formula	case	method	remark	quadrupole coupling C_Q of ⁷¹Ga [MHz]
a-InGaZnO4 model prepared by cooling at 270 K/ps	Ga atom (bonded to 4 O; 3.61 Å from the defect) at an O vacancy (charge +2; the missing O was bonded to 1 In, 1 Ga and 2 Zn; nearest metals Ga at 2.2 Å, In at 2.4 Å, Zn at 2.7 Å, Zn at 2.9 Å and Ga at 3.3 Å)	LAK on r2SCAN geometries	such values missed their lab check; a learned potential made the glass	7.5